Crystal & Space group & Case & Functional & Remark & Isotropic component of the ¹⁷⁷Hf hyperfine tensor [MHz] & Dipolar ¹⁷⁷Hf hyperfine coupling constant T (A∥ = a_iso + 2T) [MHz] \\
\hline
monoclinic HfO2 & P21/c & La on Hf's site next to a vacancy of O, charge -2, spin 1/2, on the O site with 3 Hf at a mean 2.08 Å, about C1 symmetry, nucleus: Hf with 7 O at 2.05 to 2.24 Å, 3.53 Å from the atom with the most spin & PBEsol on HSE06 geometries & hardly checked against measurements for such a metal; the orbital term is left out, and may be large; the isotropic part lacks core polarization & 14.4 & 0.56 \\